DFT results

We ran SevenNet-l3i5 (machine-learned potential) on ordered Cu2MgSi0.5Ge0.5S4 in Pm and found that its ΔE_f is -0.66 eV/atom.
When Pt2ZrLaGe2 in P-3m1 is calculated with HSE06, the ΔE_f is -1.19 eV/atom.
When NbTiY2Si2 in P-4m2 is calculated with r2SCAN+D3(BJ)-ATM, the ΔE_f is -0.75 eV/atom.
We ran r2SCAN+D3(BJ)-ATM on ordered CdSe0.125Te0.875 in P-4m2 and found that its ΔE_f is -0.56 eV/atom.
When Ga6AsSb5 in P3m1 is calculated with PBEsol, the ΔE_f is -0.14 eV/atom.
We ran r²SCAN on GaAl4P3Se3 in Pmm2 and found that its ΔE_f is -0.82 eV/atom.
We ran SevenNet-l3i5 (machine-learned potential) on Pd5CaSi in P4/mmm and found that its ΔE_f is -0.62 eV/atom.
We ran r2SCAN+rVV10 on ordered Zr0.5Ti1.5ZnN in Pm and found that its ΔE_f is -1.14 eV/atom.
When Al2SSe2 in Imm2 is calculated with PBEsol, the ΔE_f is -0.88 eV/atom.
We ran HSE06 on MgYZn2Ga in I-4m2 and found that its ΔE_f is -0.36 eV/atom.
When Ga2In2N3Sb in Amm2 is calculated with r2SCAN+SOC, the ΔE_f is 0.08 eV/atom.
We ran LDA on scandium(III) selenide in C2/m and found that its ΔE_f is -1.74 eV/atom.